Calculated properties

interstitial H close to the interface of Al2O3 on the In-terminated (001) surface of InAs, 0.1 Å into the amorphous Al2O3 from interface 2, the lower cation-terminated (001) face of InAs against Al2O3, bonded to 1 O at charge +1, bonded to 1 O at charge -1
functional: r2SCAN
remark: one site in one model; shallow levels aren't counted; includes a wider rearrangement of the stack
stable charge across the gap of InAs: 1 e